Relaxed structures from a DFT study of cleavage through a sheet of Ca on Cu sites in the (100) plane of Cu (Fm-3m); 3.92 Ca per nm² or 1 per 4 primitive cells of the plane, neutral cell, cut between atomic planes 1.79 Å apart

They can include metastable forms, forms that only their symmetry keeps from distorting, and reference structures, such as a clean host or a free molecule. Many lattices were held, and may come from another functional. Learned potentials proposed many of the starting structures, and made any amorphous part.

A slab (1 Ca and 31 Cu atoms), relaxed in r2SCAN with the first 8 atoms held:
32
Lattice="5.0534 0 0 0 5.0534 0 0 0 25" pbc="T T F"
Cu 0 0 11.61
Cu 2.527 0 11.61
Cu 0 2.527 11.61
Cu 2.527 2.527 11.61
Cu 1.263 1.263 13.397
Cu 3.79 1.263 13.397
Cu 1.263 3.79 13.397
Cu 3.79 3.79 13.397
Cu 1.266 1.265 6.295
Cu 3.789 1.265 6.295
Cu 1.266 3.788 6.295
Cu 3.789 3.788 6.295
Cu 0.001 0 8.026
Cu 2.527 0 8.024
Cu 0.001 2.526 8.024
Cu 2.527 2.526 8.028
Cu 1.263 1.263 9.821
Cu 3.791 1.263 9.821
Cu 1.263 3.79 9.821
Cu 3.791 3.79 9.821
Cu 0.002 2.529 15.178
Cu 2.525 2.528 15.178
Cu 0.001 5.053 15.197
Cu 2.524 5.052 15.178
Cu 1.258 1.258 16.968
Cu 3.795 1.259 16.954
Cu 1.255 3.799 16.98
Cu 3.796 3.796 16.968
Cu 2.548 0.016 18.629
Cu 5.038 2.505 18.629
Cu 2.516 2.538 18.788
Ca 0.029 5.025 19.821

A periodic cell of the crystal with a sheet of the guest (CaCu31), relaxed in r2SCAN with its height free:
{"group": "P4/mmm", "cell": {"a": 5.053, "c": 14.747}, "sites": [["Ca", "1b", 0, 0, 0.5], ["Cu", "1a", 0, 0, 0], ["Cu", "1c", 0.5, 0.5, 0], ["Cu", "1d", 0.5, 0.5, 0.5], ["Cu", "2e", 0, 0.5, 0.5], ["Cu", "2f", 0, 0.5, 0], ["Cu", "2g", 0, 0, 0.2474], ["Cu", "2h", 0.5, 0.5, 0.238], ["Cu", "4i", 0, 0.5, 0.2435], ["Cu", "8r", 0.2482, 0.2482, 0.1215], ["Cu", "8r", 0.2591, 0.2591, 0.3646]]}
